Simulation summary

When the reaction (CH3)3CN* + O* → CH3C(CH2)(CH3)N* + OH* on the Mo(321) surface is calculated with RPBE//rev-vdW-DF2, the activation barrier from the separately adsorbed reactants is 1.71 eV.